DFT results

| compound | space group | case | method | result |
|---|---|---|---|---|
| MgAgAs-type TiPtGe | - | Be(Pt), 1-in-8 replacement | r²SCAN | unit-cell parameter a 5.913 Å; average bond length at the dopant site (8 nearest neighbors) 2.472 Å; relative change in mean atomic volume -1.705 % |
| ordered UMo0.5W0.5N4 | #139 | - | PBEsol+SOC | formation energy from the elements -0.53 eV per atom |